Simulation summary

Within GLLB-SC, B8P6SbAs [Amm2] (-1.2% uniaxial strain along [001]) is found to have a hole effective mass mh* harmonically averaged over directions of 0.292 m_e.